{"formula": "Ca2PbCl6", "sg": "P-31m", "case": "+0.75% biaxial strain in the (0001) plane", "xc": "HSE06+D3", "theoretical minimum direct energy gap [eV]": 5.075, "energy difference ΔE with respect to the unstrained lattice [meV/atom]": 0.423, "average in-plane normal stress (+ tensile, − compressive) [GPa]": 0.378}
{"formula": "orthorhombic perovskite BiInO3", "sg": "Pna21", "case": "uniaxial [010] strain of -0.8%", "xc": "HSE06", "theoretical minimum direct energy gap [eV]": 4.284}
{"formula": "AgNaZn3O4", "sg": "Cm", "xc": "r2SCAN", "theoretical minimum direct energy gap [eV]": 0.754}
{"formula": "MgCd5ZnTe7", "sg": "R3m", "case": "+2% uniaxial strain along [11-20]", "xc": "HSE06", "theoretical minimum direct energy gap [eV]": 1.575}
{"formula": "Ga2AlAs3", "sg": "I-4m2", "case": "(001) biaxial strain, ε = -1.2%", "xc": "GW (G0W0@PBE)", "theoretical minimum direct energy gap [eV]": 1.846}
{"formula": "Ga2S2Te", "sg": "I41md", "case": "biaxially strained by -3% in the (110) plane, cell otherwise fixed", "xc": "HSE06", "theoretical minimum direct energy gap [eV]": 3.016}
{"formula": "AgAlO2", "sg": "P63/mmc", "xc": "r2SCAN0", "theoretical minimum direct energy gap [eV]": 5.273}
{"formula": "CaIrAlO6", "sg": "P-31c", "case": "on the lattice of BaIrAlO6", "xc": "HSE06", "remark": "doubtful", "theoretical minimum direct energy gap [eV]": 0.173}